Computed values

When the (110) surface of RhPt (space group I41/amd) (9.5 Å film) is calculated with PET-OMat-S (machine-learned potential), the surface energy is 2.17 J/m2.

We ran PBEsol on the (110) La3GaO surface (space group C2/m) (thickness t = 12.4 Å) and found that its surface energy is 0.92 J/m2.

When the (11-20) AlB2-type UB2 surface (thickness t = 10.7 Å) is calculated with PBEsol, the surface energy is 3.41 J/m2.

When the (110) MgCdS2 surface (space group Pmc21) (thickness t = 14.1 Å) is calculated with r²SCAN, the surface energy is 0.53 J/m2.

We ran LDA on the (11-20) Zr2C surface (space group R-3m) (thickness t = 8.3 Å) (remark: doubtful: it includes the strain energy of another functional's geometry) and found that its surface energy is 2.73 J/m2.

When the (110) surface of Au8Sn (space group I4/mmm) (12.5 Å film) is calculated with PBEsol+D3(BJ)-ATM, the surface energy is 1.73 J/m2.

When the (11-20) surface of Ta4SnC2As (space group P-6m2) (4.9 Å film) is calculated with PBEsol, the surface energy is 2.40 J/m2.

We ran AM05 on the (110) Hf3Mn2Pd surface (space group P4/mmm) (thickness t = 9.0 Å) (remark: doubtful: it includes the strain energy of another functional's geometry) and found that its surface energy is 2.79 J/m2.

When the (010) InGaAlP3 surface (space group Cc) (thickness t = 17.8 Å) is calculated with LDA (remark: doubtful: it includes the strain energy of another functional's geometry), the surface energy is 0.98 J/m2.

When the (0001) Nb3W surface (space group R-3m) (thickness t = 3.7 Å) is calculated with r2SCAN+SOC (remark: doubtful: it includes the strain energy of another functional's geometry), the surface energy is 2.82 J/m2.

When the (001) surface of SrYO (space group C2/m) (7.8 Å film) is calculated with MACE-MPA-0 (machine-learned potential), the surface energy is 0.42 J/m2.

When the (10-10) La3RhPt2In3 surface (space group P-62m) (thickness t = 6.6 Å) is calculated with MACE-MPA-0 (machine-learned potential), the surface energy is 0.94 J/m2.

When the (100) Fe3PtNi2 surface (space group Cmmm) (thickness t = 3.6 Å) is calculated with PBEsol, the surface energy is 2.57 J/m2.

When the (11-20) MgCd2HgTe4 surface (space group R3m) (thickness t = 9.2 Å) is calculated with HSE06, the surface energy is 0.23 J/m2.

When the (101) Ca5Au4In surface (space group P4/mmm) (thickness t = 10.5 Å) is calculated with HSE12s (remark: doubtful: it includes the strain energy of another functional's geometry), the surface energy is 0.85 J/m2.

When the (101) Ti2Co2Cu surface (space group P4/mbm) (thickness t = 10.5 Å) is calculated with vdW-DF-cx (remark: doubtful: it includes the strain energy of another functional's geometry), the surface energy is 2.61 J/m2.